Calculated properties

At the DFT-PBEsol level, O at a Σ = 19 (116)[1-10] symmetric tilt GB in body-centred cubic W (1 solute atom per 0.62 nm²) (remark: the same calculation in r2SCAN missed its lab check) shows an energy change on moving the solute from an interstitial site in bulk W to the most stable segregation site of -3.42 eV.